[r²SCAN] HfTiTa2Si4 (Pmmm): density of states within about 0.2 eV of the Fermi level = 0.454 states/eV per atom